Simulation summary

SnPb3F4Br4 (space group Cm, No. 8), +1.6% uniaxial strain along [010], other dimensions held / GW (G0W0 from r²SCAN) / calculated bandgap 3.76 eV
CsCu4P3 (space group R-3m, No. 166) / r²SCAN+D3(BJ)-ATM / mean density of states in a window of roughly ±0.2 eV centred on E_F 0.445 states/eV per atom
LaSc2In2N5 (space group C2/m, No. 12) / HLE16 / calculated lowest direct bandgap 1.786 eV
Fe3GaPb2 (space group P6/mmm) / r2SCAN / mean density of states in a window of roughly ±0.4 eV centred on E_F 0.490 states/eV per atom / max. Γ phonon freq. (computed cell) 236.8 1/cm / maximum local spin moment 2.660 Bohr magnetons
Sc2SeO (space group R-3m, No. 166) / HSE06 (remark: without LO-TO splitting) / ω_max(Γ) 354 1/cm
YLuHgO2 (space group I4mm, No. 107) / r2SCAN / average volume per atom 17.9 A^3/atom
HgAl2Se4 (space group P-42m, No. 111) / r2SCAN / lowest optical phonon frequency at Γ (imaginary shown as negative) 46.65 1/cm
Zr2In (space group I4/mmm, No. 139) / r2SCAN / calculated density 7.260 g/cm3 / average nearest-neighbor distance 3.115 Å / cell length a 3.115 Å / length of lattice vector c 14.02 Å / average of the 12 shortest interatomic distances from the In site 3.178 Å
Mo2Si3C5 (space group R3m, No. 160), +2% biaxial strain in the (0001) plane / SOGGA / average volume per atom 11.4 A^3/atom
GaSiP (space group R3m, No. 160) / HSE06 / calculated bandgap 1.67 eV
SrCaBr4 (space group Cmmm) / TASK / calculated bandgap 6.64 eV
SnO2 (space group Pbca, No. 61), +1.5% biaxial strain in the (001) plane / CAM-B3LYP (remark: doubtful: this method may have relaxed the cell to another structure than the given one) / calculated bandgap 5.33 eV [experiment: unstrained SnO2 (rutile, P42/mnm): band gap 3.7 eV (0 K)]